First-principles data

| Crystal | Method | Remark | ΔE$_{elec}$ of reaction [eV] | Thermodynamic driving force as ΔG of reaction at 200 °C, each gas at 1 bar [eV] | Thermodynamic driving force as ΔG of reaction at 300 °C, each gas at 1 bar [eV] | Thermodynamic driving force as ΔG of reaction at 400 °C, each gas at 1 bar [eV] |
|---|---|---|---|---|---|---|
| the reaction Mo(C6H6)(CO)3(g) + 3/2 (CH3)2NNH2(g) → Mo(s) + C6H6(g) + 3/2 HN(CH3)2(g) + 3/2 CO2(g) + 3/2 HCN(g) | RPBE//rev-vdW-DF2 | this method missed its lab check, putting depositions too far uphill | -1.02 | -3.22 | -3.65 | -4.07 |
| reaction RuCp2(g) + 1/3 (CH3)3CNH2(g) → Ru(s) + 2 CpH(g) + 1/3 CH3CCH(g) + 1/3 HCN(g) | RPBE//rev-vdW-DF2 | this method missed its lab check, putting depositions too far uphill | 1.62 | 0.28 | 0.02 | -0.22 |